Crystal, System, Theory, Remark, Result
amorphous In-Ga-Zn-O (In:Ga:Zn = 2:1:3), "O atom (bonded to 1 In and 2 Ga; 2.56 Å from the defect) at interstitial H (charge -1; as a hydroxyl; nearest metals Zn at 2.5 Å, Zn at 2.6 Å, In at 2.8 Å, Ga at 3.0 Å and In at 3.2 Å)", DFT-r2SCAN, "such values missed their lab check; a learned potential made the glass; it may ionize in a larger cell; metals trap two of the electrons, and in HSE06 such forms are almost never as stable as charge +1; includes a lasting rearrangement of the glass", NQCC C_Q for ¹⁷O 4.92 MHz; electric field gradient asymmetry parameter 0.47
amorphous In-Ga-O with In:Ga = 1:2, "O atom (bonded to 1 In and 2 Ga at 1.85 to 2.13 Å), non-defective cell, melt-quench realization 5", r²SCAN with semicore states, such values missed their lab check; a learned potential made the glass, NQCC C_Q for ¹⁷O -5.12 MHz
amorphous In-Ga-Zn oxide (In:Ga:Zn = 1:1:2), "O atom (bonded to 1 In, 1 Ga and 1 Zn; 3.24 Å from the defect) at interstitial H (charge -1; as a hydroxyl; nearest metals Zn at 2.2 Å, In at 2.4 Å, Zn at 2.4 Å, Zn at 2.7 Å and Zn at 3.0 Å)", LAK on r²SCAN geometries, "such values missed their lab check; a learned potential made the glass; it may ionize in a larger cell; metals trap two of the electrons, and in HSE06 such forms are almost never as stable as charge +1; the sign means little, as η is near 1", NQCC C_Q for ¹⁷O -4.20 MHz
amorphous In-Ga-Zn oxide (In:Ga:Zn = 5:1:6), "O atom (bonded to 2 In and 2 Zn; 3.25 Å from the defect) at an O vacancy (charge +2; the missing O was bonded to 2 In and 2 Zn; nearest metals Zn at 2.2 Å, In at 2.2 Å, Zn at 2.6 Å, In at 2.6 Å and Ga at 3.3 Å)", DFT-r2SCAN, such values missed their lab check; a learned potential made the glass, NQCC C_Q for ¹⁷O 2.06 MHz; electric field gradient asymmetry parameter 0.31
amorphous In-Ga-Zn oxide (In:Ga:Zn = 1:4:1), "O atom (bonded to 3 Ga and 1 Zn; 3.94 Å from the defect) at interstitial H (charge -1; as a hydroxyl; nearest metals Ga at 2.3 Å, Ga at 2.5 Å, Ga at 2.5 Å, Ga at 2.9 Å and In at 3.3 Å)", DFT-r2SCAN, "such values missed their lab check; a learned potential made the glass; metals trap two of the electrons, and in HSE06 such forms are almost never as stable as charge +1; includes a lasting rearrangement of the glass", NQCC C_Q for ¹⁷O 3.15 MHz; electric field gradient asymmetry parameter 0.86
amorphous In-Ga-Zn-O (In:Ga:Zn = 3:2:1), "O atom (bonded to 2 In and 1 Ga; 2.98 Å from the defect) at interstitial H (charge -1; as H on metal; nearest metals In at 1.8 Å, Ga at 2.4 Å, Ga at 2.9 Å, In at 2.9 Å and Zn at 3.0 Å)", HSE06 on r²SCAN geometries, such values missed their lab check; a learned potential made the glass; usually not the lowest form at this charge, NQCC C_Q for ¹⁷O 5.66 MHz
glassy Ga2O3, "O atom (bonded to 3 Ga; 3.05 Å from the defect) at an O vacancy holding two H (charge +2; as one H on metal and a hydroxyl; the missing O was bonded to 3 Ga; nearest metals Ga at 1.8 Å, Ga at 1.9 Å, Ga at 2.3 Å, Ga at 3.0 Å and Ga at 3.7 Å)", DFT-r2SCAN, such values missed their lab check; a learned potential made the glass, NQCC C_Q for ¹⁷O 6.30 MHz; electric field gradient asymmetry parameter 0.03
amorphous In-Zn-O with In:Zn = 2:1, "O atom (bonded to 3 In and 1 Zn at 2.09 to 2.28 Å), non-defective cell, melt-quench realization 7", r²SCAN with semicore states, such values missed their lab check; a learned potential made the glass, NQCC C_Q for ¹⁷O 2.11 MHz
amorphous Ga-Zn-O with Ga:Zn = 1:1, "O atom (bonded to 2 Ga and 1 Zn at 1.83 to 2.07 Å), non-defective cell, melt-quench realization 6", r²SCAN with semicore states, such values missed their lab check; a learned potential made the glass, NQCC C_Q for ¹⁷O 4.99 MHz
amorphous In-Zn oxide (In:Zn = 1:5), "O atom (bonded to 4 Zn; 2.84 Å from the defect) at an O vacancy holding one H (charge -1; as H on metal; the missing O was bonded to 4 Zn; nearest metals Zn at 1.7 Å, Zn at 1.8 Å, Zn at 1.9 Å, Zn at 2.1 Å and Zn at 3.2 Å)", DFT-r2SCAN, "such values missed their lab check; a learned potential made the glass; it may ionize in a larger cell; metals trap two of the electrons, and in HSE06 such forms are almost never as stable as charge +1", NQCC C_Q for ¹⁷O -3.12 MHz; electric field gradient asymmetry parameter 0.16
amorphous In-Ga-Zn-O (In:Ga:Zn = 2:1:2), "O atom (bonded to 1 In, 1 Ga and 2 Zn at 1.87 to 2.57 Å), non-defective cell, melt-quench realization 6", r²SCAN with semicore states, such values missed their lab check; a learned potential made the glass, NQCC C_Q for ¹⁷O -2.80 MHz
amorphous Ga-Zn-O with Ga:Zn = 1:2, "O atom (bonded to 1 Ga and 3 Zn at 1.92 to 2.06 Å), non-defective cell, melt-quench realization 3", r²SCAN with semicore states, such values missed their lab check; a learned potential made the glass, NQCC C_Q for ¹⁷O -1.97 MHz
amorphous Ga-Zn-O with Ga:Zn = 5:1, "O atom (bonded to 2 Ga and 1 Zn at 1.81 to 2.08 Å), non-defective cell, melt-quench realization 6", LAK on r²SCAN geometries, such values missed their lab check; a learned potential made the glass, NQCC C_Q for ¹⁷O 4.31 MHz
amorphous In-Ga-Zn-O (In:Ga:Zn = 10:1:1), "O atom (bonded to 3 In at 2.07 to 2.15 Å), non-defective cell, melt-quench realization 7", LAK on r²SCAN geometries, such values missed their lab check; a learned potential made the glass, NQCC C_Q for ¹⁷O 5.07 MHz
amorphous In-Ga-Zn oxide (In:Ga:Zn = 1:3:6), "O atom (bonded to 1 In and 2 Zn; to 1 In, 1 Ga and 2 Zn without the defect; 3.18 Å from the defect) at interstitial H (charge -1; as H on metal; nearest metals Zn at 1.6 Å, Zn at 1.8 Å, Zn at 2.6 Å, Ga at 2.9 Å and Ga at 3.4 Å)", DFT-r2SCAN, such values missed their lab check; a learned potential made the glass; usually not the lowest form at this charge; includes a lasting rearrangement of the glass, NQCC C_Q for ¹⁷O -2.83 MHz; electric field gradient asymmetry parameter 0.46
amorphous In-Ga-O with In:Ga = 1:1, "O atom (bonded to 3 In at 2.06 to 2.14 Å), non-defective cell, melt-quench realization 8", LAK on r²SCAN geometries, such values missed their lab check; a learned potential made the glass, NQCC C_Q for ¹⁷O 5.59 MHz
amorphous In-Ga-O with In:Ga = 1:5, "O atom (bonded to 2 In and 1 Ga; 2.44 Å from the defect) at an O vacancy (charge +2; the missing O was bonded to 1 In and 2 Ga; nearest metals In at 1.9 Å, Ga at 2.0 Å, Ga at 2.6 Å, Ga at 2.7 Å and In at 3.3 Å)", HSE06 on r²SCAN geometries, such values missed their lab check; a learned potential made the glass; includes a lasting rearrangement of the glass, NQCC C_Q for ¹⁷O 4.55 MHz
amorphous In-Ga-O with In:Ga = 2:1, "O atom (bonded to 3 In at 2.06 to 2.12 Å), non-defective cell, melt-quench realization 7", LAK on r²SCAN geometries, such values missed their lab check; a learned potential made the glass, NQCC C_Q for ¹⁷O 5.23 MHz
amorphous In-Ga-Zn oxide (In:Ga:Zn = 3:1:1), "O atom (bonded to 3 In; 2.94 Å from the defect) at an O vacancy with one H 3.9 Å away (charge +1; as H on metal; the missing O was bonded to 1 In and 3 Zn; the metals nearest to the vacant site are Zn at 2.0 Å, Zn at 2.1 Å, Zn at 2.4 Å, In at 2.5 Å and In at 3.0 Å)", DFT-r2SCAN, such values missed their lab check; a learned potential made the glass, NQCC C_Q for ¹⁷O 4.99 MHz; electric field gradient asymmetry parameter 0.53
amorphous In-Ga-Zn-O (In:Ga:Zn = 1:3:2), "O atom (bonded to 2 Ga and 1 Zn; 1.76 Å from the defect) at interstitial H (charge +1; as a hydroxyl; nearest metals Ga at 2.4 Å, In at 2.5 Å, In at 2.5 Å, Zn at 2.7 Å and Ga at 2.9 Å)", DFT-r2SCAN, such values missed their lab check; a learned potential made the glass, NQCC C_Q for ¹⁷O 4.45 MHz; electric field gradient asymmetry parameter 0.55
amorphous In-Ga-Zn oxide (In:Ga:Zn = 5:1:3), "O atom (bonded to 2 In and 1 Zn; 3.22 Å from the defect) at an O vacancy (charge 0; the missing O was bonded to 2 In and 2 Zn; nearest metals Zn at 1.5 Å, In at 1.9 Å, In at 2.0 Å, Zn at 2.9 Å and Zn at 3.5 Å)", DFT-r2SCAN, such values missed their lab check; a learned potential made the glass; the structure isn't a minimum in HSE06, NQCC C_Q for ¹⁷O 5.14 MHz; electric field gradient asymmetry parameter 0.52
amorphous Ga-Zn-O with Ga:Zn = 2:1, "O atom (bonded to 3 Ga; 3.08 Å from the defect) at an O vacancy (charge +2; the missing O was bonded to 2 Ga and 1 Zn; nearest metals Zn at 1.8 Å, Ga at 2.1 Å, Ga at 2.6 Å, Zn at 3.0 Å and Ga at 3.3 Å)", HSE06 on r²SCAN geometries, such values missed their lab check; a learned potential made the glass, NQCC C_Q for ¹⁷O 6.44 MHz
amorphous In-Ga-Zn-O (In:Ga:Zn = 4:1:1), "O atom (bonded to 3 In and 1 Zn; 3.75 Å from the defect) at two interstitial H from a split H2 (charge 0; as one H on metal and a hydroxyl; the metals nearest to either H are In at 1.8 Å, In at 2.6 Å, In at 2.6 Å, In at 2.6 Å and In at 2.7 Å)", HSE06 on r²SCAN geometries, such values missed their lab check; a learned potential made the glass, NQCC C_Q for ¹⁷O 1.93 MHz
amorphous In-Ga-Zn oxide (In:Ga:Zn = 2:3:1), "O atom (bonded to 1 In and 2 Ga; 3.26 Å from the defect) at an O vacancy (charge 0; the missing O was bonded to 2 Ga and 1 Zn; nearest metals Ga at 1.5 Å, Zn at 1.8 Å, In at 2.5 Å, Ga at 3.0 Å and Zn at 3.2 Å)", DFT-r2SCAN, such values missed their lab check; a learned potential made the glass, NQCC C_Q for ¹⁷O 4.12 MHz; electric field gradient asymmetry parameter 0.71